Simulation summary

| Formula | Symmetry | Method | CIE 1976 lightness | CIE a* | Colour coordinate b* | Chroma in the CIE L*a*b* colour space |
|---|---|---|---|---|---|---|
| Zr5SbP2 | I4/mcm | DFT (r2SCAN) | 76 | 1 | 7 | 7 |
| Hf3Ti7Ga3Sb3 | P-62m | DFT (r2SCAN) | 78 | -1 | 9 | 9 |